Computed values

crystal  symmetry  method  result  experiment
tetragonal La<sub>2</sub>RuIr<sub>3</sub>As<sub>4</sub>  P-4m2, #115  r2SCAN meta-GGA  imaginary dielectric function ε<sub>2</sub> (interband only) at 0.5 eV 41; imaginary dielectric function ε<sub>2</sub> (interband only) at 0.75 eV 24; imaginary dielectric function ε<sub>2</sub> (interband only) at 1 eV 22; imaginary dielectric function ε<sub>2</sub> (interband only) at 1.25 eV 21; imaginary dielectric function ε<sub>2</sub> (interband only) at 1.5 eV 20; imaginary dielectric function ε<sub>2</sub> (interband only) at 2 eV 16  -
cubic trichromium silicide  Pm-3n, #223  r2SCAN meta-GGA  heat of formation -0.16 eV/atom  formation enthalpy = -30 kcal/mol (298 K)
orthorhombic Ca<sub>2</sub>NiRhGa  Imm2, #44  r2SCAN meta-GGA  electronic density of states at the Fermi level N(E<sub>F</sub>) 0.50 per eV per atom  -
tetragonal Cs<sub>2</sub>CuI<sub>2</sub>Cl<sub>4</sub>  I4/mmm, #139  r2SCAN+rVV10  total magnetic moment per atom 0.11 μ_B/atom  -
La3Mg2TaO9  P21/c  r2SCAN meta-GGA  La 5d orbital occupancy per atom 1.2; band center ε_5d − E<sub>VBM</sub> of occupied La states -2.44 eV; La 4f orbital occupancy per atom 0.2; band center ε_4f − E<sub>VBM</sub> of occupied La states -1.48 eV; Ta 5d orbital occupancy per atom 2.3; band center ε_5d − E<sub>VBM</sub> of occupied Ta states -3.81 eV  -
hexagonal KAlGeO<sub>4</sub>  P6<sub>3</sub>, #173  HSE06 hybrid DFT  computed smallest direct gap 5.80 eV; computed band gap in the presence of spin-orbit coupling 5.70 eV  -
tetragonal TaVSi  P4/nmm, #129  r2SCAN meta-GGA  Ta 5d orbital occupancy per atom 4.2; DOS-weighted average of E − E<sub>F</sub> over occupied Ta 5d states -2.91 eV; V 3d orbital occupancy per atom 4.0; DOS-weighted average of E − E<sub>F</sub> over occupied V 3d states -2.10 eV; Si 3p orbital occupancy per atom 3.0; DOS-weighted average of E − E<sub>F</sub> over occupied Si 3p states -4.10 eV  -
orthorhombic SrY<sub>2</sub>AgAu<sub>2</sub>In<sub>3</sub>  Amm2, #38  r2SCAN meta-GGA  C44 37.1 GPa; C55 54.5 GPa; C66 45.4 GPa  -